Calculated properties

Sc3H2S2 (space group R-3m) by r2SCAN -> formation energy per atom -1.52 eV atom⁻¹
O8W3 (space group Pbam) by r2SCAN -> formation energy per atom -2.27 eV atom⁻¹ [experiment: O8W3 (monoclinic): formation enthalpy -2274 kJ/mol (298 K)]
BaTe5Y2Zn (space group I4/mcm) by r2SCAN -> formation energy per atom -1.42 eV atom⁻¹
Sn4O7 (space group P42/m) by r2SCANh -> formation energy per atom -1.75 eV atom⁻¹
CdHg6 (space group R-3) by LDA -> formation energy per atom 0.00 eV atom⁻¹
AsHO5Te (space group P2_1/c) by HSE06+D3 -> formation energy per atom -1.10 eV atom⁻¹
AuBaO2 (space group P4/mmm) by r2SCAN -> formation energy per atom -1.56 eV atom⁻¹
O6Sc2W (space group P321) by r2SCANh -> formation energy per atom -3.21 eV atom⁻¹
LiNd2O3 (space group Immm) by r2SCAN -> formation energy per atom -3.01 eV atom⁻¹
CsPtTe (space group Pnma) by r2SCAN -> formation energy per atom -0.74 eV atom⁻¹
Ba4Ga12P6Sn4Zn (space group I-43m) by r2SCAN -> formation energy per atom -0.50 eV atom⁻¹
BGeNi6Si (space group P-6) by r2SCAN -> formation energy per atom -0.37 eV atom⁻¹